* NH₃(ads) → NH₂(ads) + H(ads) on Rh(211) with 1.7 nm⁻² of preadsorbed hexafluoroacetylacetonate, 1.78 nm² cell, hfac: hexafluoroacetylacetonate: harmonic transition-state theory on RPBE//rev-vdW-DF2 (remark: the layer has a lower arrangement that the search missed; the search may have missed a lower arrangement of the layer; any barrier to entering the layer is left out) log10(reaction probability per collision from the gas) at 300 °C, site blocking by the layer ignored -4.2